DFT results

Crystal; Space group; Case; Method; Remark; Result
Pd₂ZnMn(110) slab; Pmmm, No. 47; film thickness 9.0 Å; RPBE; -; "density of states within about 0.2 eV of the Fermi level 0.391 states/eV per atom; spin polarisation near the Fermi level -18.39 %; largest spin moment on one atom 4.055 μB"
fcc cobalt(111) slab; -; film thickness 10.0 Å; WC; -; "density of states within about 0.2 eV of the Fermi level 1.153 states/eV per atom; spin polarisation near the Fermi level -73.94 %; largest spin moment on one atom 1.696 μB"
sodium zinc antimonide (NaZnSb); P4/nmm, No. 129; (100) facet, film thickness 11.0 Å; DFT-PBEsol; -; density of states within about 0.2 eV of the Fermi level 0.078 states/eV per atom
FeNiZnSn; P4mm; (110) surface, 6.4 Å film; WC; -; "density of states within about 0.2 eV of the Fermi level 0.732 states/eV per atom; spin polarisation near the Fermi level -18.54 %; largest spin moment on one atom 2.677 μB"
CuCrBr4; P2/m; sheet, 1 layer; vdW-DF2; -; "density of states within about 0.2 eV of the Fermi level 0.679 states/eV per atom; spin polarisation near the Fermi level 90.82 %; largest spin moment on one atom 3.339 μB"
AgTh₂; -; film, in (101) orientation,, ~9 Å thick, outermost Ag replaced by Hg; DFT-PBEsol; -; density of states within about 0.2 eV of the Fermi level 1.394 states/eV per atom
titanium monosilicide (TiSi); Cmmm, No. 65; -; DFT-PBE; -; "density of states within about 0.2 eV of the Fermi level 0.567 states/eV per atom; mean Fermi velocity 4.454 10⁵ m/s"
NbSSe; R3m, No. 160; 2D form, 2L; optB88-vdW; -; density of states within about 0.2 eV of the Fermi level 0.916 states/eV per atom
rock-salt zirconium nitride(001) slab; Fm3̄m, No. 225; film thickness 6.8 Å; DFT (LDA); -; density of states within about 0.2 eV of the Fermi level 0.300 states/eV per atom
IrAl; -; (110) film, about 11 Å thick; DFT-PBEsol; -; density of states within about 0.2 eV of the Fermi level 0.324 states/eV per atom
PdCoFe₂(110) slab; P4/mmm, No. 123; film thickness 3.8 Å; DFT-PBEsol; -; "density of states within about 0.2 eV of the Fermi level 0.868 states/eV per atom; spin polarisation near the Fermi level -61.22 %; largest spin moment on one atom 2.918 μB"
NbTiN₂(001) slab; I4₁/amd, No. 141; film thickness 4.3 Å; DFT (LDA); -; density of states within about 0.2 eV of the Fermi level 0.735 states/eV per atom
layered TiLiO₂; R3̄m, No. 166; -; DFT-PBEsol; -; "density of states within about 0.2 eV of the Fermi level 0.393 states/eV per atom; mean Fermi velocity 3.892 10⁵ m/s"
WSiC2; R3m; (11-20) surface, 9.3 Å film; DFT-PBEsol; -; density of states within about 0.2 eV of the Fermi level 0.397 states/eV per atom
ordered Hf₀.₅Ti₀.₅C(112̄0) slab; R3̄m, No. 166; film thickness 9.6 Å; DFT-PBE; -; density of states within about 0.2 eV of the Fermi level 0.340 states/eV per atom
Ni₂Ta; -; film, in (110) orientation,, with a thickness of about 11 Å; DFT (LDA); -; density of states within about 0.2 eV of the Fermi level 0.583 states/eV per atom
ZnAsS(010) slab; Pnma, No. 62; film thickness 5.5 Å; DFT-PBEsol; -; density of states within about 0.2 eV of the Fermi level 0.366 states/eV per atom
CrCS; Pmn2₁, No. 31; -; DFT-PBEsol; -; density of states within about 0.2 eV of the Fermi level 0.634 states/eV per atom
NiPtSi₂; P4mm, No. 99; -; r2SCAN+rVV10; -; "density of states within about 0.2 eV of the Fermi level 0.244 states/eV per atom; mean Fermi velocity 5.868 10⁵ m/s"
white tin (tin); -; (101) facet, film thickness 5.7 Å; DFT-PBE; -; density of states within about 0.2 eV of the Fermi level 0.407 states/eV per atom
Ag₃Ni(111) slab; Pm3̄m, No. 221; film thickness 4.6 Å; DFT-PBE; doubtful; density of states within about 0.2 eV of the Fermi level 0.725 states/eV per atom
hcp lithium(0001) slab; -; film thickness 7.6 Å; rSCAN; -; density of states within about 0.2 eV of the Fermi level 0.499 states/eV per atom
CaBGeP(100) slab; P4/nmm, No. 129; film thickness 6.0 Å; DFT-PBEsol; doubtful; density of states within about 0.2 eV of the Fermi level 0.545 states/eV per atom
SnCuO₂; P4mm, No. 99; 2D form, 2L; PBE+D3(BJ); doubtful; density of states within about 0.2 eV of the Fermi level 0.326 states/eV per atom